{"compound": "amorphous In-Zn-O with In:Zn = 5:1", "system": "In atom (bonded to 6 O; 3.92 Å from the defect) at interstitial H (charge -1; as H on metal; nearest metals In at 1.8 Å, In at 2.1 Å, In at 2.8 Å, In at 3.1 Å and In at 3.2 Å)", "method": "DFT-r2SCAN", "remark": "not checked against measurements; a learned potential made the glass; usually not the lowest form at this charge; without the cell's charged background, about 0.2 eV higher per unit of positive charge; with the core hole its sign may differ", "initial-state indium 1s core-electron binding energy minus its mean value in the film without defects [eV]": -0.25, "change in the atom's initial-state In 1s binding energy on introducing the defect [eV]": 0.01}